Calculated properties

crystal	space group	case	functional	result
Ba2SrTi3O9	Cmmm	uniaxial [001] strain of -2.25%, laterally clamped	DFT-PBE	average nearest-neighbor distance ⟨dNN⟩ 2.136 Å; shortest center-to-vertex distance in the Ti coordination polyhedron 1.952 Å; maximum first-shell Ti–neighbour separation r_max 2.018 Å
BaPbNb2O6	P4/mmm	on the lattice of BaPbTi2O6	DFT-PBEsol	average nearest-neighbor distance ⟨dNN⟩ 2.134 Å; average Nb-site bond length (6 nearest neighbors) 1.972 Å
Cs2CuInBr6	I4/mmm	(110) in-plane biaxial strain of +1.5%, no out-of-plane cell relaxation	DFT-PBE	average nearest-neighbor distance ⟨dNN⟩ 2.828 Å; shortest center-to-vertex distance in the Cu coordination polyhedron 2.350 Å; maximum first-shell Cu–neighbour separation r_max 2.350 Å
Ga2PAs	P-4m2	+0.75% shear strain between [110] and [001]	DFT-PBE	average nearest-neighbor distance ⟨dNN⟩ 2.425 Å; shortest center-to-vertex distance in the As coordination polyhedron 2.463 Å; maximum first-shell As–neighbour separation r_max 2.470 Å
Zn2GeSiN4	P21	[001]–[010] shear strain: +4.5%	DFT-r2SCAN	average nearest-neighbor distance ⟨dNN⟩ 1.840 Å; shortest center-to-vertex distance in the Ge coordination polyhedron 1.834 Å; maximum first-shell Ge–neighbour separation r_max 1.867 Å
K4HgCS	R3m	+2% biaxial strain in the (0001) plane, other dimensions held	DFT-PBEsol	average nearest-neighbor distance ⟨dNN⟩ 2.711 Å; shortest center-to-vertex distance in the Hg coordination polyhedron 1.997 Å; maximum first-shell Hg–neighbour separation r_max 1.997 Å
W2Te3S	-	sheet, biaxially strained in plane by +3%	DFT-PBEsol	average nearest-neighbor distance ⟨dNN⟩ 2.569 Å; thickness between the outermost atoms 3.678 Å; shortest center-to-vertex distance in the W coordination polyhedron 2.408 Å; maximum first-shell W–neighbour separation r_max 2.749 Å
PtTe2	-	sheet	DFT-PBE	average nearest-neighbor distance ⟨dNN⟩ 2.701 Å; thickness between the outermost atoms 2.777 Å; unit-cell parameter a 4.013 Å; average Te-site bond length (3 nearest neighbors) 2.701 Å
Ge3SiO8	C2	+1.6% biaxial strain in the (010) plane, other dimensions held	DFT-PBE	average nearest-neighbor distance ⟨dNN⟩ 1.709 Å; shortest center-to-vertex distance in the Si coordination polyhedron 1.635 Å; maximum first-shell Si–neighbour separation r_max 1.638 Å
GeCSi10	Cm	[010]–[001] shear strain: +1.12%	DFT-PBE	average nearest-neighbor distance ⟨dNN⟩ 2.219 Å; shortest center-to-vertex distance in the Ge coordination polyhedron 2.210 Å; maximum first-shell Ge–neighbour separation r_max 2.454 Å
ZrGe2N4	R3m	uniaxial [0001] strain of +3%, laterally clamped	DFT-PBEsol	average nearest-neighbor distance ⟨dNN⟩ 1.984 Å; shortest center-to-vertex distance in the Ge coordination polyhedron 1.870 Å; maximum first-shell Ge–neighbour separation r_max 2.124 Å
WReSe4	-	sheet, on the lattice of WReS4	DFT-r2SCAN	average nearest-neighbor distance ⟨dNN⟩ 2.504 Å; thickness between the outermost atoms 3.612 Å; average Se-site bond length (3 nearest neighbors) 2.527 Å